First-principles data

With DFT (r2SCAN), we obtain for an O atom (bonded to 1 Ga and 2 Zn; 2.53 Å from the defect) at interstitial H (charge -1; as H on metal; nearest metals Ga at 1.5 Å, Zn at 2.3 Å, Ga at 2.5 Å, Ga at 2.9 Å and Zn at 3.0 Å) in am-InGaZnO4 (remark: not checked against measurements; a learned potential made the glass; the structure isn't a minimum in HSE06; usually not the lowest form at this charge; without the cell's charged background, about 0.2 eV higher per unit of positive charge; with the core hole its sign may differ) an O 1s XPS binding energy shift (initial-state approximation) referenced to the mean of all O sites in the defect-free film of -0.34 eV and an initial-state contribution to the O 1s binding energy shift, referenced to the same atom with no defect present of -0.14 eV.

Calculations on an O atom (neighbours Ga at 1.84 Å (which has 4 O), Zn at 2.01 Å (4 O), In at 2.10 Å (5 O); 2.46 Å from the defect) at an O vacancy (charge +2; the missing O was bonded to 2 In and 1 Zn; nearest metals In at 2.2 Å, Zn at 2.4 Å, In at 2.4 Å, In at 3.1 Å and Zn at 3.2 Å) in amorphous In-Ga-Zn-O (In:Ga:Zn = 2:1:1) with DFT (r2SCAN) (remark: not checked against measurements; a learned potential made the glass; without the cell's charged background, about 0.2 eV higher per unit of positive charge; with the core hole its sign may differ) yield an O 1s XPS binding energy shift (initial-state approximation) referenced to the mean of all O sites in the defect-free film of 0.17 eV and an initial-state contribution to the O 1s binding energy shift, referenced to the same atom with no defect present of 0.46 eV.

Calculations on an O atom (neighbours Ga at 1.83 Å (which has 4 O), Ga at 1.84 Å (4 O), Ga at 1.86 Å (4 O); 2.45 Å from the defect) at an O vacancy holding one H (charge +1; as H on metal; the missing O was bonded to 3 Ga; nearest metals Ga at 1.8 Å, Ga at 1.8 Å, Ga at 2.6 Å, Ga at 3.1 Å and Ga at 3.4 Å) in amorphous Ga2O3 with DFT (r2SCAN) (remark: not checked against measurements; a learned potential made the glass; without the cell's charged background, about 0.2 eV higher per unit of positive charge; with the core hole its sign may differ) yield an O 1s XPS binding energy shift (initial-state approximation) referenced to the mean of all O sites in the defect-free film of 0.55 eV and an initial-state contribution to the O 1s binding energy shift, referenced to the same atom with no defect present of 0.57 eV.